fluorinated α-Al2O3(0001), with 15.3 F per nm², ligand transfer F* + BI3 → I* + BFI2, which hands I to a top Al atom (originally bonded to 3 O and 3 F), 1.37 nm² cell
functional: r²SCAN+rVV10
remark: a surface atom is also pulled from its site; the product has a lower form
length of the new I-Al bond in the product: 2.42 Å